DFT results

At the MACE-MPA-0 (machine-learned potential) level, the (100) surface of ZrCo2P2 in I4/mmm (3.7 Å film) shows a specific surface energy of 1.71 J/m2. According to MS-B86bl, Ti substituting for Hf (site 2 of 3) in Hf3TaN4 in Pmm2 (1 in 12) (remark: doubtful: it includes the strain energy of another functional's geometry) has a substitutional energy of 0.14 eV.